Calculated properties

According to DFT (PBEsol), Y3Pd3Zn2Cd (Amm2) has an enthalpy of formation of -0.73 eV/atom.